Within RPBE + defect scattering theory, a Ge substitutional (GeNb) in niobium [Im-3m] is found to have a Δρ0/c in the dilute limit of 5.11 μΩ cm per at.%.
An Ag dopant on a Ti site (AgTi) in titanium disilicide [Fddd] (with a the shortest axis and c the longest) was studied in RPBE + defect scattering theory (remark: not checked against measurements), where its Δρ0,avg/c in the dilute limit equals 40.9 μΩ cm per at.%.